Calculations on the reaction Ru(CH3CH)* → Ru* + CH3CH* on Ru(0001) with optB88-vdW//rev-vdW-DF2 (remark: the same calculation in rev-vdW-DF2 missed its lab check) yield an activation energy from the adsorbed reactant of 0.39 eV.
Calculations on cyclo[C(CH2CH3)(O)CCHCHCHCH]_ads → cyclo[C(CH2CH3)(O)CCCHCHCH]_ads + H_ads at the molybdenum (321) surface with optB88-vdW//rev-vdW-DF2 (remark: the same calculation in rev-vdW-DF2 missed its lab check) yield an activation energy from the adsorbed reactant of 0.77 eV.